First-principles data

Crystal & Symmetry & Method & Remark & Magnetic moment [μB per atom] \\
\hline
tetragonal CsCuSiS$_{4}$ & I4/mcm, no. 140 & r²SCAN & - & 0.00 \\
Pd8SiS & P-4 & r²SCAN & - & 0.00 \\
orthorhombic Au$_{2}$TlSb & Pmc2$_{1}$, no. 26 & r²SCAN & - & 0.00 \\
tetragonal vanadium dihydride (VH$_{2}$) & I4/mmm, no. 139 & r²SCAN & - & 0.00 \\
tetragonal Bi$_{2}$OSe$_{2}$ & P4/nmm, no. 129 & optB86b-vdW & - & 0.00 \\
Mg6B2N & P-3m1 & r²SCAN & - & 0.00 \\
MgScAlO4 & Imma & r²SCAN & - & 0.00 \\
rhombohedral Ni$_{3}$PH & R-3c, no. 167 & r²SCAN & - & 0.00 \\
MnSeO3 & Pnma & r2SCAN+U & - & 0.00 \\
rhombohedral Ga$_{4}$BiSb$_{3}$ & R3m, no. 160 & r²SCAN & - & 0.00 \\
Cs5GeBi2As & Pnma & HSE06 & - & 0.00 \\
GaSiTe & R-3m & r2SCAN+rVV10 & - & 0.00 \\
hexagonal Sc$_{2}$WC$_{2}$N & P6$_{3}$/mmc, no. 194 & r²SCAN & - & 0.00 \\
orthorhombic DyTaN$_{2}$ & Pnma, no. 62 & r²SCAN & 4f moments left out & 0.00 \\
tetragonal FeAuO$_{2}$ & P4$_{2}$/mcm, no. 132 & r2SCAN+U & - & 0.00 \\
SrCaGa4I8 & I-4 & r²SCAN & - & 0.00 \\
cubic TiW$_{7}$ & Im-3m, no. 229 & r²SCAN & - & 0.00 \\
SrTi2O5 & Pmmn & r²SCAN & - & 0.00 \\
monoclinic SnSb$_{4}$As$_{3}$ & Pm, no. 6 & r²SCAN & - & 0.00 \\
triclinic Cs$_{6}$Lu$_{8}$O$_{12}$(O$_{2}$)$_{3}$ & P-1, no. 2 & r2SCAN0 & - & 0.00 \\
monoclinic ErBiV$_{2}$W$_{2}$O$_{12}$ & P2$_{1}$, no. 4 & r2SCAN+U & 4f moments left out & 0.22 \\
orthorhombic Zr$_{2}$Te & Pnma, no. 62 & r²SCAN & - & 0.00 \\
Tl2SbTe & P4/mmm & r²SCAN & - & 0.00 \\
ZrTe2Br5 & C2/m & r2SCAN+rVV10 & - & 0.00 \\
tetragonal HfZrGa$_{6}$ & I4mm, no. 107 & PBEsol & - & 0.00 \\
beta-digallium triselenide & - & HSE06 & - & 0.00 \\
rhombohedral TlScO$_{3}$ & R3c, no. 161 & r²SCAN & - & 0.00 \\
tetragonal Zn$_{2}$TiGeN$_{4}$ & I-4, no. 82 & HSE06 & - & 0.00 \\
hexagonal NaCuSn$_{2}$Te$_{2}$Se & P6$_{3}$mc, no. 186 & HSEsol & - & 0.00 \\
orthorhombic ZnAlON & Pmc2$_{1}$, no. 26 & r2SCANh & - & 0.00 \\
marcasite-type RuAs2 & Pnnm & r²SCAN & - & 0.00 \\
Ba3AuSn33 & R3m & r²SCAN & - & 0.00 \\